Calculated properties

Within PBEsol+D3, AgCu2AsTe4 (I-42m) (remark: doubtful: it includes the strain energy of another functional's geometry) is found to have an energy of formation of 0.07 eV per atom. the Mg-Pd-Sn compound MgPd2Sn (Fm-3m, #225) was studied in BEEF-vdW (remark: without LO-TO splitting), where its top optical phonon equals 227 cm⁻¹. the Mn-Nb compound Mn2Nb5 (R-3m, #166) was studied in GGA-PBEsol, where its density of states within about 0.2 eV of the Fermi level equals 0.792 states/eV per atom, its shear modulus (Hill average) equals 67.21 GPa, its Young's modulus (Hill average) equals 181.8 GPa, its elastic constant C11 equals 286.6 GPa, its elastic constant C12 equals 146.9 GPa and its elastic constant C13 equals 172.1 GPa. Within r²SCAN, barium strontium tin oxide (BaSrSnO4) (Cmcm, #63) is found to have a lowest optical phonon at the zone centre (negative if imaginary) of -52.60 cm⁻¹. cadmium mercury telluride (Cd5HgTe6) (P31m, #157) was studied in DFT-LDA (remark: doubtful: the gap is so narrow that the bands may be inverted), where its hole mass (harmonic mean over directions) equals 0.073 m_e. Within GW (G0W0 from PBEsol), Ga7NP6 (I-4m2, #119) is found to have a theoretical band gap of 1.51 eV. Al4N3P (Cm, #8) was studied in HISS, where its mean electron mass equals 0.32 electron masses. stannite-type silver zinc tin sulfide (-0.5% biaxial strain parallel to (110)) was studied in HSE, where its theoretical smallest direct gap equals 1.389 eV, its energy relative to the unstrained cell equals 0.377 meV/atom and its mean in-plane stress, positive in tension equals -0.516 GPa. Cu2GaBTe4 (I-4) (+0.5% uniaxial strain along [100]) was studied in r²SCAN (remark: doubtful), where its mean electronic relative permittivity equals 11.32 and its long-wavelength refractive index (mean over directions) equals 3.365. Within GGA-PBEsol, the Cu-Ag compound Cu2Ag (Fd-3m, #227) (remark: doubtful: two programs disagree under PBEsol) is found to have an electron-phonon coupling constant λ of 0.172. yttrium gallium aluminum nitride (YGaAl2N4) (Pmm2, #25) (+2.4% strain applied along the [010] axis) was studied in r²SCAN, where its longest distance from Al to its first shell of neighbours equals 1.972 Å and its mean transverse strain equals -1.075 %. Within GGA-PBEsol, Ge9C (R3m) (+1.6% uniaxial strain along [0001]) is found to have a volume of 20.9 Å³ per atom. lanthanum lutetium aluminum oxide (La2LuAlO6) (R-3, #148) was studied in PET-OMat-S (machine-learned potential), where its bulk modulus equals 155 GPa. Within PET-MAD-S 1.6 (machine-learned potential), the Zr-Ag-Ga compound Zr2AgGa (P4/mmm, #123) is found to have a lowest optical phonon at the zone centre (negative if imaginary) of 105.4 cm⁻¹. Within GGA-PBEsol, Na3H2At (I4/mmm) (+2% biaxial strain in the (001) plane) is found to have a volume of 21.4 Å³ per atom. Within PET-OMat-S (machine-learned potential), La2ZnCd3 (P-6m2) is found to have a transverse speed of sound in a polycrystal of 1.672 km/s and an elastic Debye temperature of 186.7 K. Within DFT-LDA, the Li-Y-Ag compound LiY2Ag (P4/mmm, #123) is found to have an energy of formation of -0.13 eV per atom. Within PET-MAD-S 1.6 (machine-learned potential), calcium tantalum nitride (CaTaN2) (R-3m, #166) is found to have a lowest optical phonon at the zone centre (negative if imaginary) of 171.7 cm⁻¹. Zr2AuAg (I4/mmm) (on the lattice of Zr2AuZn) was studied in DFT-LDA, where its density of states within about 0.2 eV of the Fermi level equals 0.931 states/eV per atom and its mean Fermi velocity equals 5.459 10⁵ m/s. Within MS-PBEl, Fe4Al3 (I4/mmm) is found to have a theoretical band gap of 0.00 eV. Within r²SCAN, SnMgSi2Sb4 (I-4, #82) (remark: doubtful: it relaxed to a cell whose proportions differ from the given one's by over 8%) is found to have an energy of formation of 0.11 eV per atom. Within r²SCAN, InAl2GaAsBi3 (Pm) (at 3 GPa) is found to have a longest distance from As to its first shell of neighbours of 2.633 Å and a change in volume of -5.496 %. Within CAM-B3LYP+SOC, Na2GeTeO6 (R-3, #148) (keeping the Na2TiTeO6 lattice) (remark: without LO-TO splitting) is found to have a top optical phonon of 822 cm⁻¹. Cs3OI (Pm-3m, #221) (keeping the Rb3OI lattice) was studied in SevenNet-0 (machine-learned potential) (remark: without LO-TO splitting), where its top optical phonon equals 158 cm⁻¹.